Task: estimate the r2SCAN-D4//ωB97X-D3(BJ) result for the gas-phase formation of Rh(CH2CHCH2)2Cl and CH3CHCH2 from Rh(CH2CHCH2)3 and HCl by protonolysis (remark: the same calculation in ωB97M-V missed its lab check on activation energies).
Answer: activation enthalpy at 298 K (from separated reactants, singlet path) 17.0 kJ/mol

Task: estimate the PBEsol result for Ta at the Σ7 (21-30)[0001] symmetric tilt grain boundary in hcp Ru (one solute atom per 0.61 nm²) (remark: only its sign in r2SCAN was checked against measurements; the host has moments that may be an artifact).
Answer: Rice-Wang change in the work of separation per solute atom (negative if embrittling) (solute left where the cleavage finds it) 0.59 eV

Task: estimate the LAK result for SrAu2Ge2 in I4/mmm (r2SCAN-relaxed structure).
Answer: product ρλ of resistivity and mean free path (constant mean free path, along a) 16.9 ×10⁻¹⁶ Ω m², product ρλ of resistivity and mean free path (constant mean free path, along c) 11.0 ×10⁻¹⁶ Ω m² and product ρλ of resistivity and mean free path (constant mean free path, from the conductivity's mean over directions) 14.3 ×10⁻¹⁶ Ω m²

Task: estimate the PBEsol on HSE06 geometries result for a substitutional aluminum impurity at the gallium site paired with antisite zinc on the gallium sublattice in InGaZnO4 in P2/m (Ga and Zn ordered in rows, charge 0, spin 1/2, about Cs symmetry, nucleus: Al with 5 O at 1.81 to 1.93 Å, part of the defect, 1.84 Å from the atom with the most spin).
Answer: quadrupole coupling eQVzz/h of ²⁷Al 3.68 MHz and net spin on the atom (in its Voronoi cell) -0.006 electrons

Q: What does HSE06 on r2SCAN geometries give for an In atom (neighbours O at 2.07, 2.15, 2.18, 2.19 and 2.27 Å; nearest metal In at 3.15 Å; 2.11 Å from the defect) at an O vacancy (charge +1; the missing O was bonded to 2 In and 1 Ga; nearest metals In at 2.0 Å, In at 2.1 Å, Ga at 2.8 Å, Zn at 3.7 Å and Ga at 3.8 Å) in amorphous 2:1:1 indium-gallium-zinc oxide (remark: not checked against measurements; a learned potential made the glass; this method's Ga and In couplings were 30 to 70% too small in two measured radicals; the isotropic part lacks core polarization; this form is never the stable one in HSE06)?
A: The isotropic ¹¹⁵In hyperfine coupling is 528 MHz, the principal ¹¹⁵In hyperfine value (smallest in size) is 503 MHz, the principal ¹¹⁵In hyperfine value (middle in size) is 503 MHz and the principal ¹¹⁵In hyperfine value (largest in size) is 577 MHz.

Task: estimate the r2SCAN+rVV10 result for AlMe2Cl adsorbed on TiN(111), with a full layer of NH in the places of the next N (coverage 1.08 per nm², intact) (remark: not checked against measurements; an idealized termination; a bond of the surface opens).
Answer: adsorption energy (against half a free [AlMe2Cl]2 molecule) -0.78 eV

Task: estimate the BEEF-vdW on rescaled rev-vdW-DF2 geometries result for Sb in place of one Co atom 3.8 Å below the Si-terminated CoSi2(111) surface (remark: the same calculation in rev-vdW-DF2 missed its lab check on pure metals; the thin clean slab is slightly more stable with its upper planes slid; metastable, as a structure with a displaced host atom lies lower).
Answer: substitution energy (Sb taken from gaseous SbH3 minus 3/2 H2, Co returned to ferromagnetic solid Co) 2.39 eV

Task: estimate the ωB97M-V without VV10//ωB97X-D3(BJ) result for gaseous GeH3(NHMe) (name: (methylamino)germane).
Answer: dipole moment 0.86 D

Task: estimate the ωB97M-V//r2SCAN+rVV10 result for acetic acid adsorbed on dried amorphous SiO2, with strained, exposed Si and 1.4 free OH per nm² (molecular adsorption, coverage 0.69 nm⁻²) (remark: the same calculation in r2SCAN+rVV10 missed its lab check; one small patch, and a learned potential made the glass; the surface is metastable, as it has a lower form; at best metastable, as a reacted form is lower in r2SCAN+rVV10).
Answer: adsorption energy (negative if bound) -1.42 eV

Q: What does r2SCAN+rVV10 give for a free-standing (0001) film of 6 cation layers cut from wurtzite (P63mc) GaN (bare) (remark: not checked against measurements)?
A: The spacing between cation layers 1 and 2 (counted from the polarization's positive face) is 2.627 Å, the spacing between cation layers 2 and 3 (counted from the polarization's positive face) is 2.582 Å, the spacing between cation layers 3 and 4 (counted from the polarization's positive face) is 2.581 Å, the spacing between cation layers 4 and 5 (counted from the polarization's positive face) is 2.586 Å and the spacing between cation layers 5 and 6 (counted from the polarization's positive face) is 2.607 Å.

Q: What does PBEsol give for Ti substituting for Ni at the Σ3 (111)[1-10] symmetric tilt grain boundary in NiAl with the CsCl structure (Γ = 1/0.57 atoms/nm²) (remark: not checked against measurements)?
A: The segregation energy from a substitutional site in bulk NiAl (negative if bound) (most stable site) is -0.69 eV.

Task: estimate the ωB97M-V//ωB97X-D3(BJ) result for gaseous MoOCl2⁻ (anion of: dichlorooxomolybdenum).
Answer: ground-state spin multiplicity 2

Task: estimate the r2SCAN+rVV10 result for a Si dangling bond (backed by two N and one O) near the interface of Si4O5N2 on Si(001) (1.9 Å into the amorphous Si4O5N2 from interface 1, total charge 0, reaction: Si-H + H′2 → Si-H′ + HH′) (remark: one path at one site in one model; not checked against measurements).
Answer: forward barrier 2.73 eV, reverse barrier 2.73 eV and reaction energy (final less initial state) 0.00 eV

Task: estimate the transition-state theory on PBEsol result for an isolated Ru adatom on one Co layer pseudomorphic with Cu(100) (remark: not checked against measurements; the adatom is metastable, as it's lower once it enters or rearranges the surface; the added element's arrangement is assumed).
Answer: rate per path of hopping in the easiest direction (25 °C) 0.0015 s⁻¹, rate per path of hopping in the easiest direction (100 °C) 1.7 s⁻¹, rate per path of hopping in the easiest direction (250 °C) 5400 s⁻¹ and rate per path of hopping in the easiest direction (400 °C) 470000 s⁻¹

Task: estimate the CCSD(T)//ωB97X-D3(BJ) result for gas-phase GaCl2(NH2) fragmentation yielding GaCl2 and NH2 (remark: not checked against measurements).
Answer: bond dissociation energy at 0 K 3.78 eV

Q: What does HSE06 give for Zr2Ga in I4/mcm (r2SCAN-relaxed structure)?
A: The mean Fermi velocity is 4.81 ×10⁵ m/s.

Q: What does r2SCAN+rVV10 give for the etch step *Ga + *OH + HBr(g) → *Ga-Br + H2O(g) (HBr turning OH into H2O) on GaAs(110), with one OH on each top Ga and one H on each top As (1.35 nm² cell) (remark: not checked against measurements; a higher saddle may lie on the way; the saddle covers only a later part of the step; the saddle covers only part of the step; the surface is metastable, as it has a lower form)?
A: The reverse barrier (from the adsorbed products) is 0.50 eV.

Q: What does HSE06 give for a substitutional aluminum impurity at the zinc site paired with a vacant zinc site in B4 ZnO (charge +1, spin 1, about Cs symmetry, nucleus: O with 4 Zn at 1.95 to 1.99 Å, 3.02 Å from the atom with the most spin, mean of 2 alike)?
A: The net p spin on the atom (in its PAW sphere) is 0.032 electrons.

Task: estimate the r2SCAN+rVV10 result for a vacancy of Ba paired with a vacancy of O at the 180° domain wall on (100) in tetragonal BaTiO3 (a and b lattice-matched to SrTiO3, defect complex of charge 0 at fractional coordinates (0, 0, 0) and (-0.5, -0.5, 0) of the nonpolar parent phase, one per 65 Å² of wall, flat-wall motion imposed) (remark: not checked against measurements; the defect partly reverses its neighbours).
Answer: barrier for the wall to step through the defect (easier direction) 0.174 eV, barrier for the wall to step through the defect (harder direction) 0.186 eV, highest overall climb for the wall to pass the defect (easier direction) 0.347 eV and highest overall climb for the wall to pass the defect (harder direction) 0.387 eV

Q: What does scalar-relativistic r2SCAN give for an isolated Cs⁰–Lu⁰ atom pair (lowest state found, head-on (180° c.m. scattering), c.m. energies) (remark: not checked against measurements)?
A: The distance of closest approach (at 1 eV) is 2.551 Å, the distance of closest approach (at 3 eV) is 2.286 Å, the distance of closest approach (at 10 eV) is 1.942 Å, the distance of closest approach (at 30 eV) is 1.615 Å, the distance of closest approach (at 100 eV) is 1.280 Å and the distance of closest approach (at 300 eV) is 1.001 Å.

Q: What does B2GP-PLYP-D3(BJ)//ωB97X-D3(BJ) give for the gas-phase dissociative electron attachment e⁻ + GeH2(NMe2)2 → GeH2(NMe2) + NMe2⁻ (remark: not checked against measurements)?
A: The thermochemical threshold energy at 0 K is 2.57 eV.

Q: What does ωB97M-V//ωB97X-D3(BJ) give for gaseous CoMe(CO) (name: carbonyl(methyl)cobalt)?
A: The change in the cation's energy on relaxing from the neutral's geometry is -0.62 eV.

Q: What does one-shot HSE06 on r2SCAN+rVV10 orbitals and geometries give for a T-phase (P42/nmc) Hf0.5Zr0.5O2 (101) film with 6 layers of metal ions and vacuum on both sides (indexed on a 3.6 × 3.6 × 5.2 Å cell, Hf and Zr in alternate planes, bare, doped with 1 Ti for Hf per 45 Å² cell, dopants in the outermost cation layer) (remark: not checked against measurements; the doped film is only metastable; the k-mesh can miss a band edge)?
A: The ionisation energy (face near the dopants) is 7.66 eV, the ionisation energy (far face) is 7.89 eV, the electron affinity (face near the dopants) is 2.96 eV, the electron affinity (far face) is 3.19 eV and the calculated band gap (counting any surface states) is 4.71 eV.

Q: What does ωB97M-V//ωB97X-D3(BJ) give for the gas-phase dissociative ionization e⁻ + ZnEt2(NMe3) → ZnEt(NMe3)⁺ + C2H5 + 2 e⁻ (remark: not checked against measurements)?
A: The thermochemical threshold energy at 0 K is 7.55 eV.